First-principles data

Within MS2, the (1 1 0) Cs2SiF6 surface (Fm-3m, no. 225) (12.5 Å film) is found to have an ionisation energy of 8.02 eV. the (10-10) 2H-Ge surface (3.5 Å film, hydrogen-capped) was studied in HSE06, where its ionisation energy equals 5.25 eV. Within PBE, the (11-20) ordered In0.25Ga0.25Al0.5Sb surface (R3m, no. 160) (8.8 Å film) is found to have an ionisation energy of 4.71 eV. Within PBE, the (0 0 1) ordered Ge0.25Si0.75 surface (P2/m, no. 10) (13.5 Å film, hydrogen-capped) is found to have an ionisation energy of 4.44 eV. Within PBEsol, the (1 1 0) B1 MgO surface (15.0 Å film) is found to have an ionisation energy of 4.70 eV. As measured, MgO (Fm-3m) has an ionisation energy of 6.7 eV (MIES). the (0 0 1) ordered Ge0.5Si0.5O2 surface (P2_1/c, no. 14) (4.7 Å film) was studied in PBEsol+D3, where its ionisation energy equals 8.10 eV. Within LDA, a 2D sheet of WSSe (R3m, no. 160) (1 layer) (remark: doubtful) is found to have an ionisation energy of 5.43 eV. Within HSE06, the (11-20) ordered Cd0.5Hg0.5Te surface (R3m, no. 160) (7.0 Å film) is found to have an ionisation energy of 5.53 eV. the (0 0 1) HfMoN2O2 surface (C2/m, no. 12) (13.0 Å film) was studied in r2SCAN+rVV10, where its ionisation energy equals 7.32 eV. The (100) surface of BiSi2TaO8 (I-4m2) (6.9 Å film) was studied in HSE06@PBE, where its ionisation energy equals 7.58 eV. Within rev-vdW-DF2, a 2D sheet of β-InSe (P6_3/mmc, no. 194) (1 layer) is found to have an ionisation energy of 6.24 eV. the (0001) ScInO3 surface (R-3, no. 148) (9.5 Å film) was studied in r2SCAN+rVV10, where its ionisation energy equals 6.63 eV.